First-principles data

Crystal	Symmetry	System	Method	Remark	Result	experiment
Cu(111) carrying one adatom	-	added Cu atom (originally bonded to 3 Cu) carrying 1 Cl and 1 PF3, 1.37 nm² cell	r2SCAN+rVV10	-	atoms-in-molecules (AIM) Bader charge of Cu 0.31 e; total Bader charge of the ligands -0.54 e; displacement of the Cu atom toward the vacuum 0.11 angstrom; minimum bond length of the Cu atom to the surface 2.46 angstrom; number of surface bonds retained by the Cu atom 3	-
silicon-doped tetragonal HfO₂ (P42/nmc) with 6.25% of cation sites taken by Si and 1.56% of O sites empty without charge compensation	-	stress-free, one quasi-random Hf30Si2O63 cell	DFT-LDA	the same calculation in r2SCAN+rVV10 missed its lab check; the tetragonal cell is distorted, and is tetragonal only on average	average clamped static dielectric constant 40.9; minimum principal static dielectric constant (clamped, constant strain) 20.1; middle eigenvalue of the static dielectric tensor at fixed strain 44.2; maximum principal value of the clamped static dielectric tensor (constant strain) 58.4	-
4H-SiC	-	B at the C position (B_C), on the quasi-cubic site of C, net spin 1 μB at charge 0 and 0 μB at charge -1	DFT (r2SCAN)	from an extrapolated curve; such barriers missed their lab check, and real ones can be far lower	classical h⁺ capture barrier (CCD curve crossing, q_initial = -1) 0.06 eV	-
amorphous InGaZnO4 of low density (4.75 g/cm³)	-	O atom (bonded to 2 In and 1 Ga; to 1 In, 1 Ga and 1 Zn without the defect; 2.96 Å from the defect) at interstitial H (charge -1; as H on metal; nearest metals Ga at 1.5 Å and In at 3.3 Å)	HSE06 on r2SCAN geometries	such values missed their lab check; a learned potential made the glass; usually not the lowest form at this charge	¹⁷O quadrupolar coupling constant C_Q 3.89 MHz	-
β-Si3N4(10-10) with 4.5 NH2 and 4.5 NH per nm²	-	etch step (*N)2SiF2 + HF(g) + NH3(g) → (*N)SiF3 + *NH + NH3(g) (HF breaking the Si-N back bond, with NH3 as the proton's relay; once the site has reacted with 1 HF), 1.32 nm² cell	ωB97M-V//r2SCAN+rVV10	r2SCAN+rVV10 missed its lab check on barriers; a higher saddle may lie on the way; a lower path may exist; the saddle covers only part of the step	intrinsic activation energy (relative to the adsorbed reactant) 1.13 eV; energy of the transition state relative to the isolated reactants -0.17 eV; reverse reaction barrier with the products still adsorbed 1.24 eV	-
gas-phase dissociative electron attachment e⁻ + BiPh3 → BiPh2⁻ + Ph	-	-	PBE0-D3(BJ)//ωB97X-D3(BJ)	not checked against measurements	thermodynamic threshold energy at 0 K 1.16 eV	-
monoclinic HfO₂	-	Y at the Hf position (Y_Hf), charge 0, spin 1/2, about C1 symmetry, nucleus: O with 2 Hf at 1.99 to 2.10 Å and 1 Y at 2.16 Å, 2.9 Å from the atom with the most spin	hybrid DFT (HSE06)	a lower, rearranged state exists	integrated p spin density inside the atomic PAW sphere 0.023 electrons	-
diamond cubic Si	Fd-3m	N on Si's site	DD-RSH-CAM	this method missed its lab check	(0/+) thermodynamic transition level above the valence band edge 0.31 eV; (0/+) thermodynamic transition level below the conduction band edge 0.78 eV; (−/0) thermodynamic transition level above the valence band edge 0.82 eV; (−/0) thermodynamic transition level below the conduction band edge 0.26 eV	Si (Fd-3m): defect level below the conduction band 0.045 eV (for N, donor, electrical), defect level below the conduction band 0.19 eV (for N, donor)
gas-phase dissociative electron attachment e⁻ + SeMeCl → SeMe + Cl⁻	-	-	PBE0-D3(BJ)//ωB97X-D3(BJ)	not checked against measurements	thermodynamic threshold energy at 0 K -0.86 eV	-
MoF₂* + H* -> MoF* + HF* step on the Si-terminated tetragonal MoSi₂(112) slab	-	-	rev-vdW-DF2	this method missed its lab check; the surface itself rearranges	E_a relative to separately adsorbed reactants 0.52 eV	-
the gas-phase reaction HfI(OMe)3 → HfI(OMe)2 + OMe	-	-	PBE0-D3(BJ)	not checked against measurements	enthalpy of bond dissociation at 298 K 474.9 kJ/mol; entropy of reaction at 298 K and 1 bar 177 J/(mol K)	-
amorphous WSi₂ (a-WSi₂)	-	melt-quenched	r2SCAN on PBEsol geometries	not fully relaxed; a learned potential made the glass	approximate W contribution to the projected density of states at the Fermi level 82 %; approximate Si contribution to the projected density of states at the Fermi level 18 %	-